Formula; Symmetry; Method; Hill-averaged shear modulus GH [GPa]; Young's modulus E in the Hill approximation [GPa]; c11 [GPa]; c12 [GPa]; c13 [GPa]; c33 [GPa]
AlCo3Ti2; P4/mmm; MACE-MPA-0 (machine-learned potential); 66.15; 175.5; 227.8; 157.2; 129.8; 229.8
Pb3PdSr; I4mm; HSE12; 10.37; 29.17; 60.50; 45.86; 45.90; 69.94